Simulation summary

crystal, system, functional, remark, result
"diamond(111), with one H on each top C atom, after adsorbing 18.3 O per nm²", 0.88 nm^2 surface supercell, r2SCAN+rVV10, this method missed its lab check on level shifts, valence-band maximum (VBM) of the upper half-slab on the absolute vacuum scale -4.91 eV
"4H-SiC(11-20), originally bare, with an adsorbed HF density of 11.2 nm⁻²", 1.07 nm^2 surface supercell, HSE06//r2SCAN+rVV10, "a rebuilt layer, which a real surface needn't reach; r2SCAN+rVV10 missed its lab check on level shifts", "valence-band maximum (VBM) of the upper half-slab on the absolute vacuum scale -7.81 eV; lowest unoccupied state in the upper half of the slab, referenced to the vacuum level -3.70 eV"
"a rearranged form of fluorinated β-Ga2O3(010), with terminal F and bridging F, after replacing 2.2 O per nm² by 2 F each", 1.37 nm² cell, HSE06//r2SCAN+rVV10, "a rebuilt layer, which a real surface needn't reach", valence-band maximum (VBM) of the upper half-slab on the absolute vacuum scale -9.70 eV
initially clean anatase TiO2(001) after adsorption of 1.6 HBr/nm², 1.28 nm^2 surface supercell, HSE06//r2SCAN+rVV10, "a rebuilt layer, which a real surface needn't reach; the starting surface has a lower form", "valence-band maximum (VBM) of the upper half-slab on the absolute vacuum scale -8.27 eV; lowest unoccupied state in the upper half of the slab, referenced to the vacuum level -5.02 eV"
initially clean rutile GeO2(110) with 2.8 O atoms per nm² each replaced by 2 Cl atoms, 1.07 nm^2 surface supercell, HSE06//r2SCAN+rVV10, sensitive to the slab's thickness, "valence-band maximum (VBM) of the upper half-slab on the absolute vacuum scale -8.71 eV; lowest unoccupied state in the upper half of the slab, referenced to the vacuum level -4.88 eV"
HCl-loaded (8.1 per nm²) GaN(10-10) with one NH2 bound to each top Ga and one H bound to each top N, 0.99 nm^2 surface supercell, r2SCAN+rVV10, -, "valence-band maximum (VBM) of the upper half-slab on the absolute vacuum scale -6.69 eV; lowest unoccupied state in the upper half of the slab, referenced to the vacuum level -4.24 eV"
pristine monoclinic WO3(001) slab after swapping 5.5 O atoms per nm² for 2 Cl atoms each, 1.08 nm^2 surface supercell, HSE06//r2SCAN+rVV10, "a rebuilt layer, which a real surface needn't reach", "valence-band maximum (VBM) of the upper half-slab on the absolute vacuum scale -8.31 eV; lowest unoccupied state in the upper half of the slab, referenced to the vacuum level -6.28 eV"
restructured bare (0001) surface of β-Si3N4 following adsorption of 0.7 molecules of HF per square nanometer, 1.50 nm^2 surface supercell, HSE06//r2SCAN+rVV10, -, "valence-band maximum (VBM) of the upper half-slab on the absolute vacuum scale -6.81 eV; lowest unoccupied state in the upper half of the slab, referenced to the vacuum level -2.68 eV"
"hydroxylated MgO(111), with 13.1 bridging OH per nm², after replacing 9.8 OH per nm² by F", 0.92 nm² cell, r2SCAN+rVV10, -, valence-band maximum (VBM) of the upper half-slab on the absolute vacuum scale -6.82 eV
"hydroxylated tetragonal SrTiO3(001) surface with SrO termination in reconstructed form, carrying OH that bridge two Sr and lattice OH, after 3.3 OH per nm² were exchanged for Cl", 1.21 nm^2 surface supercell, HSE06//r2SCAN+rVV10, -, "valence-band maximum (VBM) of the upper half-slab on the absolute vacuum scale -8.28 eV; lowest unoccupied state in the upper half of the slab, referenced to the vacuum level -4.53 eV"
"AlN(10-10):F,H (one F per top Al, one H per top N) with 4.3 N nm⁻² each swapped for 3 F", 0.93 nm^2 surface supercell, HSE06//r2SCAN+rVV10, "a rebuilt layer, which a real surface needn't reach", "valence-band maximum (VBM) of the upper half-slab on the absolute vacuum scale -8.79 eV; lowest unoccupied state in the upper half of the slab, referenced to the vacuum level -3.53 eV"
"α-quartz SiO2(10-10) with 7.6 vicinal silanols per nm², after adsorbing 4.6 HF per nm²", 1.31 nm^2 surface supercell, r2SCAN+rVV10, -, "valence-band maximum (VBM) of the upper half-slab on the absolute vacuum scale -8.40 eV; lowest unoccupied state in the upper half of the slab, referenced to the vacuum level -1.66 eV"